First-principles data

[r2SCAN] TiCo2Al5 [I4/mmm], (116) surface: workfunction = 4.33 eV
[r2SCAN] ScPd2In4(1 0 0) surface [P4/mmm]: workfunction = 4.01 eV
[r2SCAN] Ho2C2Se [C2/c], (31-1) surface: workfunction = 2.99 eV
[r2SCAN] GdRu2B2(1 1 0) surface [Fddd]: workfunction = 4.50 eV